Computed values

1. MgZr3Rh4 [R-3m, No. 166], (11-20)-oriented surface, 11.4 Å slab: HSE06 (remark: doubtful: it includes the strain energy of another functional's geometry) surface energy 1.5 J/m2
2. SnHgS2 [P-1]: MACE-MPA-0 (machine-learned potential) volume 26 Å³/atom
3. VP2S6 [R3], sheet, 1 layer: LDA magnetic moment 0.1 μB/atom
4. Sc4Pt3Ag [R-3m], W substituting for Sc (8-fold site), 1 in 16: PBEsol density of states within about 0.4 eV of the Fermi level 0.737 states/eV per atom
5. K2LiAg3V2O8 [P-4, No. 81]: r2SCAN (remark: doubtful: it relaxed to a cell whose proportions differ from the given one's by over 8%) electron effective mass 0.96 m_e
6. Zr2Ta2MoC5 [Imm2, No. 44], (010)-oriented surface, 4.5 Å slab: vdW-DF3-opt1 work function 3.4 eV
7. V6W5Mo [Immm, No. 71]: r2SCAN+SOC density of states within about 0.4 eV of the Fermi level 0.889 states/eV per atom
8. GaAl2PSb2 [P3m1], Mg substituting for Al (next to 4 Sb), 1 in 18: r2SCAN computed gap between filled and empty levels 0.000 eV
9. MnCuPt8Pd6 [Cmmm, No. 65]: PBEsol density 16.62 g/cm³, mean distance to the nearest neighbour 2.712 Å, lattice constant a 5.453 Å, lattice constant b 15.57 Å, lattice constant c 5.453 Å, mean distance from Mn to its 12 nearest neighbours 2.714 Å
10. Mg3BN3 [P4/mmm], neutral Mg vacancy (5-fold site), 56-atom cell: HISS computed widest gap near the Fermi level 1.778 eV, computed gap between filled and empty levels 0.000 eV, net spin moment of the cell 2 μB, largest spin moment on one atom 0.404 μB
11. Ti2CrRh [P4/mmm, No. 123], (110)-oriented surface, 6.4 Å slab: r2SCAN work function 4.3 eV
12. In8Te3Se4S [P3m1, No. 156], Bi(Se) defect (site 3 of 4), 1/12 substitution: r2SCAN+D3(BJ)-ATM (remark: doubtful: the moment doesn't fit the electron count, so bands are partly filled on this k-mesh) net spin moment of the cell 0.556 μB, largest spin moment on one atom 0.101 μB
13. HfTi3C2N2 [P4mm, No. 99], (110)-oriented surface, 4.4 Å slab: HSE06 (remark: doubtful) work function 2.8 eV
14. Sc8Pd4AgHgIn2 [P2/m]: SOGGA density of states within about 0.4 eV of the Fermi level 0.828 states/eV per atom, energy of mixing from Sc4Pd2AgIn and Sc4Pd2HgIn in the R-3m structure 0.162 meV/atom
15. A-type Y2O3 [P-3m1], Cd substituting for Y, 1 in 18: PBEsol substitution energy 8.2 eV
16. ZrIBr2 [Amm2, No. 38], Te(I) defect, 1/8 substitution: HSE06+D3(BJ) computed gap between filled and empty levels 0.000 eV